Computed values

CuSO4 [Pnma]
functional: optB86b-vdW
energy of formation: -1.1 eV per atom
experiment: formation enthalpy -771.4 kJ/mol (orthorhombic)